Ba2AgO3 (space group Immm) was studied in r²SCAN, where its G equals 37 GPa and its E equals 98 GPa. cubic AgAsF6 (space group Fm-3m, #225) was studied in r²SCAN, where its G equals 6 GPa and its E equals 16 GPa. monoclinic GaBeCuSe3 (space group Cm, #8) was studied in r²SCAN, where its G equals 38 GPa and its E equals 97 GPa. orthorhombic MnCo2Si (space group Imm2, #44) was studied in r²SCAN, where its G equals 95 GPa and its E equals 240 GPa. inverse Heusler Fe2CoSi (space group F-43m) was studied in r²SCAN, where its G equals 111 GPa and its E equals 285 GPa. MnGa4O8 (space group C2/m) was studied in r²SCAN, where its G equals 80 GPa and its E equals 207 GPa. Within r2SCAN+rVV10, monoclinic Fe5Ge2 (space group C2/m, #12) is found to have a G of 58 GPa and an E of 154 GPa. Within r²SCAN, cubic Be15Co8Hf6 (space group Fm-3m, #225) is found to have a G of 68 GPa and an E of 177 GPa.